DFT results

Compound & Case & Theory & Remark & Quadrupole coupling C_Q of ⁷¹Ga [MHz] \\
\hline
underdense amorphous InGaZnO$_4$ of density 5.53 g/cm³ & Ga atom (bonded to 4 O; 3.51 Å from the defect) at interstitial H (charge -1; as H on metal; nearest metals Zn at 1.6 Å, Ga at 2.0 Å, Zn at 3.0 Å, Zn at 3.1 Å and In at 3.2 Å) & HSE06 on r2SCAN geometries & such values missed their lab check; a learned potential made the glass; usually not the lowest form at this charge & -16.5 \\